Simulation summary

Ti3SiSe8 [No. 12], -0.8% biaxial strain in the (100) plane | GGA-PBE | calculated band gap 0.00 eV
HfZrNb4 [No. 216] | GGA-PBE | volume 20.2 Å³/atom